Simulation summary

When Cl6NiSr (R-3m, no. 166) is calculated with DFT (PBEsol), the formation energy is -1.20 eV atom⁻¹.

When N2TaW (P3m1, no. 156) is calculated with DFT (PBEsol), the mean atomic volume is 12.2 Å³/atom.

We ran DFT (PBEsol) on W2C (I4/mcm) and found that its mean atomic volume is 11.8 Å³/atom.

We ran DFT (PBEsol) on GeSi2Ti2V (Cmmm, no. 65) (remark: without LO-TO splitting) and found that its highest optical phonon frequency at Γ is 391 cm⁻¹.

When FrLuO2 (P63/mmc, no. 194) is calculated with r²SCAN+D3(BJ)-ATM, the formation energy is -2.81 eV atom⁻¹.

We ran RS-DDH on Mg2O7SrTi2 (Imm2, no. 44) (-2% uniaxial strain parallel to [100]) and found that its calculated bandgap energy is 4.38 eV.

When Cd2La2NSb2 (I4/mmm, no. 139) is calculated with DFT (PBEsol), the compression modulus is 61 GPa.

We ran HSE06 hybrid DFT on BrCl3CsOV (P1, no. 1) (+2% biaxial strain in (100), no Poisson relaxation) and found that its calculated lowest direct band-gap energy E_dir is 2.241 eV.

When Cd6S2SeTe3 (Cm, no. 8) is calculated with Stillinger-Weber (force field), the mean atomic volume is 29.6 Å³/atom.

We ran PET-OMAD-S (machine-learned potential) on AuCl2Rb3 (Immm, no. 71) and found that its wavenumber of the lowest-lying optical phonon at the Brillouin zone centre (negative if imaginary) is 38.21 cm⁻¹.

We ran HSE06 hybrid DFT on Al2CaO4 (P21/m, no. 11) (-2.4% uniaxial strain parallel to [100]) and found that its calculated lowest direct band-gap energy E_dir is 6.873 eV.

When Al3Pd2PtZr3 (P-62m, no. 189) is calculated with DFT (PBEsol), the compression modulus is 152 GPa.